Calculated properties

RbFeCr2O8 (Pnma) by r2SCAN+U -> electron effective mass 15.00 m_0
Y2Au3Sn2 (R-3m) by DFT (r2SCAN) -> real permittivity ε′ at 633 nm -3.1, ε2 at 633 nm 25
Ag8ZnAl2 (C2/m) by DFT (r2SCAN) -> mean atomic volume 16.5 Å³/atom
RbBa4P3O (I4/mcm) by r2SCAN+rVV10 -> nearest-neighbour P–P distance 2.27 angstrom, first-neighbor distance r(Ba–O) 2.52 angstrom, first-neighbor distance r(Ba–P) 3.26 angstrom, first-neighbor distance r(Rb–P) 3.43 angstrom
Fe2InBr6Cl2 (P1) by r2SCAN+U+rVV10 -> mean atomic volume 31.8 Å³/atom
Gd3OsAl3Ge2 (P-62m) by DFT (r2SCAN) -> ħω_p 2.17 eV, RMS Fermi velocity 4.01 ×10⁵ m/s, product of resistivity and mean free path 45.9 ×10⁻¹⁶ Ω m², min. plasma freq. 2.10 eV, max. plasma freq. 2.30 eV, ρ0λ along the best axis 42.5 ×10⁻¹⁶ Ω m²
La3Mg4Rh4 (Immm) by DFT (r2SCAN) -> mean Bader basin volume V_Bader of La 22.7 Å3, mean Bader basin volume V_Bader of Mg 7.3 Å3, mean Bader basin volume V_Bader of Rh 35.0 Å3
LiMgMoF6 (P-31c) by r2SCAN+U shifted to the HSE06 gap -> ordinary refractive index at 589 nm 1.58, nc(589 nm) 1.55
Ag6Al (R-3) by DFT (r2SCAN) -> Vzz(Ag) 0.88 ×10²¹ V/m², electric field gradient asymmetry η at the silver nucleus 0.51, Vzz(Al) -0.11 ×10²¹ V/m², electric field gradient asymmetry η at the aluminum nucleus 0.00, Al quadrupolar coupling magnitude 0.377 MHz, frequency of the uppermost Al NQR line 0.113 MHz
TiRu7O16 (Immm) by DFT (r2SCAN) -> bulk modulus 262 GPa
Cs6NpO6 (R-3) by DFT (r2SCAN) -> Np local moment 1.05 μB, O local moment -0.05 μB
MnV(PO4)2F2 (P-1) by r2SCAN+U shifted to the HSE06 gap -> long-wavelength refractive index 2.09, high-frequency dielectric constant 4.36, n at 589 nm 2.30, long-wavelength birefringence 0.318, birefringence Δn at 589 nm 0.494, direct absorption onset at α = 1 μm⁻¹ 2.57 eV